Computed values

Within r2SCAN+rVV10 on rev-vdW-DF2 geometries, an ordered monolayer of the thiol C6H5F9S (R-SH → RS* + H*, R = 1H,1H,2H,2H-perfluorohexyl, H* on a surface anion) on ZrO2(-111) (monoclinic, clean surface) (remark: not checked against measurements; a small difference, which magnifies errors; at one density or more, protons moved, so the layer isn't quite the equation's product) is found to have a reaction energy per additional molecule as coverage goes from 2.25 to 3.38 nm⁻² (negative if favourable) of -1.2 eV.